Calculations on the reaction MoOBr2* → MoBr2* + O* on Mo(321) with r2SCAN+rVV10//rev-vdW-DF2 (remark: the same calculation in rev-vdW-DF2 missed its lab check; a pose with a barely broken bond is lower; further bonds break past the saddle) yield an activation barrier from the adsorbed reactant of 0.23 eV.
With r2SCAN+rVV10//rev-vdW-DF2, we obtain for the reaction CH3C(C)C(C)CH3* → CH3C(C)C(C)CH2* + H* on Ru(0001) (remark: the same calculation in rev-vdW-DF2 missed its lab check) an activation barrier from the adsorbed reactant of 0.73 eV.
Calculations on the reaction cyclo[CCHCH(O)CHCHCH]* → cyclo[CCCH(O)CHCHCH]* + H* on Rh(211) with optB88-vdW//rev-vdW-DF2 (remark: the same calculation in rev-vdW-DF2 missed its lab check) yield an activation barrier from the adsorbed reactant of 0.33 eV.